DFT results

r2SCAN+rVV10 gives the etch step F2(g) → 2 F (each on 1 Si) (F2 breaking its F-F bond) on clean β-Si3N4(0001) surface (lateral cell size: 1.50 nm²) (remark: the surface is metastable, as it has a lower form; charges from the smooth valence density) a sum of the Bader charges of the atoms from the gas phase (products adsorbed) of -1.68 e.